{"compound": "ZnPb3SSe3", "space_group": "No. 38", "method": "WC", "energy of formation [eV per atom]": -0.48}
{"compound": "Ag4RuY5", "system": "(101) thin film, about 10 Å thick (on the ordered crystal's own axes), with Au for the outermost Ag", "method": "PBEsol", "work function [eV]": 3.54}
{"compound": "Ni3AgCu4", "space_group": "Pmm2", "system": "Cd substituting for Ag, 1 in 4", "method": "PBEsol", "remark": "doubtful", "net spin moment of the cell [μB]": 0.001}
{"compound": "Zn2IrTi", "space_group": "No. 216", "system": "(110) slab, 12.9 Å film", "method": "r2SCAN", "remark": "doubtful: the cells may differ in a second way, such as a distortion that only some of them made, so their differences needn't come from the stated change", "work function [eV]": 4.40}
{"compound": "delafossite ScAgO2", "space_group": "R-3m", "system": "(11-20) surface, 4.8 Å film", "method": "MGGAC", "electron affinity [eV]": 2.24}
{"compound": "Zn2HgS2Se", "space_group": "No. 160", "system": "(11-20) slab, 9.8 Å film", "method": "vdW-DF3-opt1", "ionization potential [eV]": 5.64}
{"compound": "ordered Ba0.5Sr0.5MgSi", "space_group": "No. 99", "system": "P_{Si} center (site 2 of 2), 1 in 16", "method": "TM", "remark": "doubtful: it includes the strain energy of another functional's geometry", "substitution energy [eV]": -1.19}
{"compound": "ordered Ba0.5Sr0.5Au2", "space_group": "No. 71", "method": "PBEsol", "bulk modulus [GPa]": 56}
{"compound": "CuAg2SbS4", "space_group": "No. 121", "system": "Cl_{S} center, 1 in 16", "method": "SevenNet-l3i5 (machine-learned potential)", "substitution energy [eV]": -0.73}
{"compound": "ScZr4In5", "space_group": "P4/mmm", "method": "r²SCAN+D3(BJ)", "volume [Å³ per atom]": 21.6}
{"compound": "ZnNa2SiSe4", "space_group": "No. 82", "system": "(100) slab, 13.3 Å film", "method": "HSE06", "ionization potential [eV]": 6.36}
{"compound": "Ga2Mg6Sr", "space_group": "No. 123", "system": "Al_{Mg} center (site 1 of 3), 1 in 24", "method": "r2SCAN", "substitution energy [eV]": 0.05}
{"compound": "BiIrS", "space_group": "No. 29", "system": "(100) slab, 9.2 Å film", "method": "rVV10", "remark": "doubtful: it includes the strain energy of another functional's geometry", "surface energy [J/m²]": 1.09}
{"compound": "Ta7GeCo4", "space_group": "No. 71", "system": "close pair", "method": "r²SCAN+SOC", "remark": "doubtful: the average over energy may be far from the value at the Fermi level itself, and can even change the other way", "density of states within about 0.4 eV of the Fermi level [states/eV per atom]": 0.811}
{"compound": "NiIrScY", "space_group": "No. 216", "system": "(110) slab, 11.6 Å film", "method": "HISS", "remark": "doubtful: it includes the strain energy of another functional's geometry", "surface energy [J/m²]": 1.38}
{"compound": "Ti2Mo2N3", "space_group": "I4/mmm", "system": "(100) surface, 8.4 Å film", "method": "r2SCAN", "density of states within about 0.2 eV of the Fermi level [states/eV per atom]": 0.453}
{"compound": "Bi2Ga3SbSe6Te3", "space_group": "No. 157", "method": "PET-OMAD-S (machine-learned potential)", "remark": "doubtful: it includes the strain energy of another functional's geometry", "energy of mixing from GaSbSe2Te and GaBiSe2Te in the P3m1 structure [meV/atom]": -0.009}
{"compound": "Cu2CdGeS4", "space_group": "I-42m", "method": "r2SCAN", "mean electron mass [electron masses]": 0.14}
{"compound": "PdRhLaP2", "system": "(100) thin film, about 8 Å thick (on the ordered crystal's own axes)", "method": "vdW-DF3-opt2", "density of states within about 0.2 eV of the Fermi level [states/eV per atom]": 0.607}
{"compound": "AlNiSc", "space_group": "No. 189", "method": "HSE06", "remark": "doubtful: it includes the strain energy of another functional's geometry", "energy of formation [eV per atom]": -0.68}
{"compound": "ordered Cd0.2Hg0.4Zn0.4Se", "space_group": "No. 44", "system": "(010) slab, 4.2 Å film", "method": "LDA", "calculated band gap [eV]": 1.46}
{"compound": "CuPt3Pd3Co4Fe", "space_group": "No. 6", "method": "r²SCAN+rVV10", "net moment [μB per atom]": 1.14}
{"compound": "PtSbAs", "space_group": "No. 14", "method": "PBEsol", "volume [Å³ per atom]": 20.9}
{"compound": "CrNbB2", "space_group": "No. 6", "method": "TASK", "density of states within about 0.4 eV of the Fermi level [states/eV per atom]": 0.462}
{"compound": "Hf2TiN2", "space_group": "C2/m", "system": "(001) surface, 22.5 Å film", "method": "HSE06", "density of states within about 0.2 eV of the Fermi level [states/eV per atom]": 0.323}
{"compound": "Ti4Pd3CaO12", "space_group": "No. 204", "system": "Ta_{Ti} center, 1 in 8", "method": "r2SCAN", "calculated widest gap near the Fermi level [eV]": 0.801, "calculated gap between filled and empty levels [eV]": 0.000}
{"compound": "NiPtRhW", "space_group": "No. 119", "system": "(100) slab, 5.7 Å film", "method": "HSE06", "calculated band gap [eV]": 0.00}
{"compound": "pyrochlore indium germanate", "system": "Ru_{Ge} center, 1 in 8", "method": "DD-r²SCANH", "remark": "doubtful: differences from other cells or methods may come from unequal k-meshes, smearings or other settings", "largest spin moment on one atom [μB]": 1.417}
{"compound": "Fe2Rh6B", "space_group": "Fm-3m", "system": "(111) surface, 4.5 Å film", "method": "PBEsol", "surface energy [J/m²]": 2.35}
{"compound": "L12-ordered Pt3Co", "system": "Sn_{Pt} center, 1 in 24", "method": "BEEF-vdW", "density of states within about 0.4 eV of the Fermi level [states/eV per atom]": 1.216, "spin polarisation near the Fermi level [%]": -47.16, "largest spin moment on one atom [μB]": 1.919}
{"compound": "Zr5HfS2Se10", "space_group": "No. 1", "method": "r²SCAN+D3(BJ)", "hole mass (harmonic mean over directions) [m_e]": 0.596, "energy of mixing from Zr3SSe5 and Hf3SSe5 in the P31m structure [meV/atom]": 0.315}
{"compound": "BaSrPd2P2", "space_group": "P-3m1", "system": "(11-20) surface, 6.2 Å film", "method": "mBEEF", "remark": "doubtful: it includes the strain energy of another functional's geometry", "surface energy [J/m²]": 0.86}